compound, functional, remark, work per unit area to separate the interface into two free surfaces [J/m^2]
Pm-3m ScRh3(100) on P21/c NdS2(100), r2SCAN+rVV10, this method failed a lab check: work of separation, 3.08